- PtCuAl₄ [Cmme], (110) facet, film thickness 4.4 Å: r²SCAN+rVV10 (remark: doubtful: it includes the strain energy of another functional's geometry) specific surface energy 1.3 J/m²
- MoO3 [Pnna]: hybrid DFT (HSE06) calculated largest spacing between adjacent energy levels near the Fermi level 2.825 eV, calculated E_gap (HOMO-LUMO) 2.825 eV; vs observed: MoO3 (Pnma): band gap 2.9 eV
- α-GeSe: PET-OMAD-S (machine-learned potential) (remark: doubtful: it includes the strain energy of another functional's geometry) E_form -0.2 eV atom⁻¹; vs observed: formation enthalpy -50.3 kJ/mol (298.15 K, fluorine combustion calorimetry)
- CdSnF₆ [R3̄], neutral tin on the cadmium site, simulation box of 32 atoms: HSE06@PBE calculated largest spacing between adjacent energy levels near the Fermi level 3.459 eV, calculated E_gap (HOMO-LUMO) 3.459 eV
- InGa2N3 [Cmc21]: DFT-PBEsol unit cell dimension a 9.903 Å, cell parameter along the b axis 5.712 Å, c 5.335 Å, theoretical density 6.521 g/cc, mean nearest-neighbour distance 1.982 Å, smallest interatomic separation 1.949 Å
- In₂GaPAs₂ [P3m1], (112̄0) facet, film thickness 6.3 Å: hybrid DFT (HSE06) CBM depth below vacuum 4.3 eV
- PtInGa [F-43m]: DFT-PBE C44 22.16 GPa, isotropic Poisson ratio (VRH) 0.395, polycrystalline longitudinal sound velocity 3.477 km/s, polycrystalline shear wave velocity 1.446 km/s, Debye temperature from elastic constants 177.9 K
- Ca₂OsH₆ [Fm3̄m], (111) facet, film thickness 12.4 Å: DFT-PBE ionization potential 3.8 eV
- ordered WS₁.₅Te₀.₅ [P3m1], neutral interstitial tungsten, 24-atom supercell, referenced to the pure elements: optB88-vdW (remark: doubtful: it includes the strain energy of another functional's geometry) E_form 5.0 eV
- ordered InSb₀.₂₅As₀.₇₅ [P4̄3m], neutral vacancy on the antimony sublattice, simulation box of 32 atoms: DFT-PBE (remark: doubtful: the moment doesn't fit the electron count, so bands are partly filled on this k-mesh) M_tot per cell 0.502 Bohr magnetons, max. atomic spin moment m_s 0.057 Bohr magnetons
- Li₄PCl [R3̄m], (112̄0) facet, film thickness 8.4 Å: MACE-MPA-0+D3(BJ) (machine-learned potential) specific surface energy 0.6 J/m²
- Ca₃AsCl₃ [Pm3̄m], neutral vacancy on the chlorine sublattice, 28-atom supercell, referenced to the pure elements: AM05 (remark: doubtful: it includes the strain energy of another functional's geometry) E_form 4.4 eV
- ordered LaCl₁.₅I₁.₅ [Amm2], neutral interstitial lanthanum, simulation box of 24 atoms: vdW-DF2 M_tot per cell 1.001 Bohr magnetons, max. atomic spin moment m_s 0.322 Bohr magnetons
- ZrPtSe₃Te [P3m1], neutral interstitial zirconium, 24-atom supercell, referenced to the pure elements: optB88-vdW (remark: doubtful: it includes the strain energy of another functional's geometry) E_form -1.3 eV
- VF4 [P21/c]: r²SCAN+D3(BJ) max. atomic spin moment m_s 1.009 Bohr magnetons
- In₂Te₅ [I4/m]: MACE-MPA-0 (machine-learned potential) E_form -0.2 eV atom⁻¹; vs observed: In2Te5 (phase not stated): formation enthalpy -191.7 kJ/mol, or -0.2838 eV/atom
- AgAl₃, film with its surfaces parallel to the (100) planes, ~10 Å thick ({111} of the parent cubic lattice), outermost Al replaced by Sn: WC electron work function 4.1 eV
- BP [P6₃/mmc], neutral vacancy on the phosphorus sublattice, simulation box of 48 atoms: DFT (LDA) (remark: doubtful) M_tot per cell 0.001 Bohr magnetons, max. atomic spin moment m_s 0.000 Bohr magnetons
- tetragonal ZrO₂, (100) facet, film thickness 10.8 Å: DFT (r2SCAN) ionization potential 6.1 eV
- InGa₃Te₂Se₂ [P3m1], mercury-on-gallium substitution (next to 1 Ga and 3 Se), 1 out of 12: revPBE+D3(BJ) (remark: doubtful: it includes the strain energy of another functional's geometry) substitution energy 0.9 eV
- L21 LuAu₂In: DFT-PBE density of states within about 0.4 eV of the Fermi energy 0.387 states/eV per atom
- AlTaO₄ [P2/c]: DFT (r2SCAN) unit cell dimension a 4.525 Å, cell parameter along the b axis 5.458 Å, c 4.887 Å, theoretical density 7.483 g/cc, mean nearest-neighbour distance 1.898 Å, interaxial angle β in the conventional cell 91.42 °; vs observed: AlTaO4 (alumotantite, Pbcn): density 7.47 g/cm³
- Mg₂Cd₂S₂TeSe [Cmm2]: DFT-PBEsol volume per atom 27 Å^3/atom
- Mg₂SnZn₃S₃Se₃ [P31m]: DFT (r2SCAN) (remark: doubtful: it includes the strain energy of another functional's geometry) alloy formation enthalpy from the P3m1 parent compounds MgZnSSe and SnZnSSe 65.38 meV/atom
- HfZr₂Ti₂N₅ [Immm]: DFT-PBEsol volume per atom 11 Å^3/atom
- HfTiCSi [Pmn2₁]: SevenNet-0 (machine-learned potential) (remark: doubtful: it relaxed to a cell whose proportions differ from the given one's by over 8%) volume per atom 15 Å^3/atom
- InAlAsSb [P3m1], (112̄0) facet, film thickness 13.0 Å: DFT-PBEsol ionization potential 4.9 eV
- γ-Fe₂SiO₄ [Fd3̄m], aluminum-on-silicon substitution, 1 out of 4: DFT (LDA) M_tot per cell 33 Bohr magnetons, max. atomic spin moment m_s 3.597 Bohr magnetons
- WSSe, neutral sulfur on the selenium site in a sheet, simulation box of 36 atoms: DFT (LDA) (remark: doubtful) CBM depth below vacuum 3.7 eV
- NbP [I4₁md], (110) facet, film thickness 7.0 Å: WC electron work function 3.8 eV
- YNbO₄ [P2₁]: DFT-PBEsol electron effective mass m* 1.92 m_e
- Sc2V [P-6m2], (11-20) surface, 11.7 Å film: DFT-PBEsol electron work function 3.8 eV